We ran r2SCAN+rVV10 on CF3I on an otherwise clean Cu(111) surface (coverage 1.14 per nm², intact) (remark: this method missed its lab check) and found that its adsorption energy (negative if bound) is -0.71 eV.
We ran RPBE//r2SCAN+rVV10 on the removal of one surface atom as InBr3(g) on hydroxylated bixbyite In2O3(111), with 3.4 bridging OH per nm², after replacing 3.4 OH per nm² by Br (1.78 nm² cell) (remark: not checked against measurements; an upper bound) and found that its minimum removal energy over the sites sampled, any ligands coming from the surface is 2.52 eV.
When a Zn atom (neighbours O at 1.95, 1.97 and 2.07 Å; H at 1.71 Å; nearest metal Zn at 2.94 Å; 1.71 Å from the defect) at an O vacancy holding two H (charge 0; as two H on metals; the missing O was bonded to 3 In and 1 Zn; nearest metals In at 2.1 Å, Zn at 2.1 Å, In at 2.2 Å, In at 2.6 Å and Zn at 2.9 Å) in amorphous In-Zn oxide (In:Zn = 1:3) is calculated with r2SCAN (remark: not checked against measurements; a learned potential made the glass; with the core hole its sign may differ), the initial-state contribution to the Zn 1s binding energy shift from the average over Zn atoms in the defect-free film is 0.44 eV and the initial-state Zn 1s core-level shift (CLS) from the same atom's binding energy in the pristine structure is 0.28 eV.
We ran r2SCAN+rVV10 on the etch step (*O)3Si(CH3) + HF(g) + NH3(g) → (*O)3SiF + CH4(g) + NH3(g) (HF replacing CH3, with NH3 as the proton's relay) on a-SiO2 with a surface Si-CH3 concentration of 4.1 × 10¹⁴ cm⁻² (at the Si that starts bonded to O at 1.62, O at 1.64, O at 1.67 and C at 1.85 Å, whose 1.85 Å bond breaks, 1.45 nm² cell) (remark: may include the release of crowding strain; one patch of a glass that a learned potential made; one site of one small amorphous model) and found that its interatomic distance between the newly bonded Si and F atoms in the product is 1.58 Å.